r2SCAN meta-GGA gives Ca₄RhAu₂ (R3̄m) an interband ε_2 at 0.5 eV of 60, an interband ε_2 at 0.75 eV of 66, an interband ε_2 at 1 eV of 46, an interband ε_2 at 1.25 eV of 18, an interband ε_2 at 1.5 eV of 13 and an interband ε_2 at 2 eV of 15. r2SCAN meta-GGA gives Sr₃IrIn (Pmmn) an interband ε_2 at 3 eV of 6.3 and an interband ε_2 at 5 eV of 2.8. r2SCAN meta-GGA predicts that HfZrCu6 (Pmm2) has an interband ε_2 at 0.5 eV of 56, an interband ε_2 at 0.75 eV of 37, an interband ε_2 at 1 eV of 28, an interband ε_2 at 1.25 eV of 23, an interband ε_2 at 1.5 eV of 18 and an interband ε_2 at 2 eV of 16. r2SCAN meta-GGA gives Sr₂SnGe₂ (P4/mbm) an interband ε_2 at 0.5 eV of 48, an interband ε_2 at 0.75 eV of 25, an interband ε_2 at 1 eV of 16, an interband ε_2 at 1.25 eV of 16, an interband ε_2 at 1.5 eV of 22 and an interband ε_2 at 2 eV of 20.